CuNi2 [I4/mmm, No. 139], (100) surface plane, d_slab = 6.2 Å by EAM (force field) → surface energy 3.01 J/m2